Computed values

| formula | symmetry | theory | bulk elastic modulus [GPa] |
|---|---|---|---|
| cubic TiSi7C8 | F-43m, #216 | r2SCAN+rVV10 | 218 |
| tetragonal V2Lu2Si3O12 | I4_1/acd, #142 | r2SCAN+U+rVV10 | 172 |